Computed values

Li₂PbF₆ in P3̄1m
functional: RS-DDH
computed smallest direct gap: 7.367 eV

Ca₂BiCl in R3̄m
functional: r2SCAN meta-GGA
volume: 31.0 Å³ per atom

PbBe₄SSe₄ in I4̄m2, at the lattice parameters of CdBe₄SSe₄
functional: HSE06 hybrid DFT
remark: without LO-TO splitting
highest zone-center phonon frequency: 609 cm⁻¹

RbGaTe₂ in I4/mcm
functional: SCAN
mean electron effective mass: 0.33 electron masses

Ba2CoIr3Cu2 in Pm
functional: DFT (PBEsol)
density of states within about 0.4 eV of the Fermi level: 0.681 states/eV per atom
spin polarisation near the Fermi level: -19.33 %
shear modulus (Hill average): 36.75 GPa
Young's modulus (Hill average): 96.85 GPa
highest zone-centre vibration of the computed cell: 268.2 cm⁻¹
largest spin moment on one atom: 1.395 μB

V₂CdCl₆ in C2/m
functional: HISS
remark: not the ground state
net magnetic moment: 0.67 μB per atom

TaNbCSn in P-3m1, on the lattice of VNbCSn
functional: r2SCAN meta-GGA
mean distance to the nearest neighbour: 2.342 Å
mean distance from the Ta site to its 3 nearest neighbours: 2.164 Å

CSn₃ in P3m1
functional: DFT (PBEsol)
remark: without LO-TO splitting
highest zone-center phonon frequency: 588 cm⁻¹

MoNi₂ in Fd3̄m, at the lattice parameters of NbNi₂
functional: HSEsol
net magnetic moment: 0.82 μB per atom

TaMoIr2 in Cmmm
functional: r²SCAN-L
computed band gap: 0.00 eV

NaAgC₂ in P4/mmm
functional: DFT (PBEsol)
bulk modulus: 42 GPa

ordered Mo₀.₂₅W₀.₇₅ in Immm
functional: DFT (PBEsol)
remark: without LO-TO splitting
highest zone-center phonon frequency: 253 cm⁻¹